With PET-MAD-S 1.6 (machine-learned potential), we obtain for Cs2TiSe3 (space group Cmcm) (+2% biaxial strain in the (010) plane) a lowest zone-centre optic mode frequency (negative when imaginary) of 33.09 1/cm. With DFT (PBEsol), we obtain for SnSi$_{3}$O$_{8}$ (space group Pmmm) a V/N of 9.0 Å^3/atom. Calculations on Al$_{4}$GaAs$_{5}$ (space group I$\bar{4}$m2) with DFT (PBEsol) yield a compression modulus of 72 GPa. With HSE06+D3(BJ), we obtain for iodine pentafluoride (space group Cmc2$_{1}$) a lowest zone-centre optic mode frequency (negative when imaginary) of -31.07 1/cm.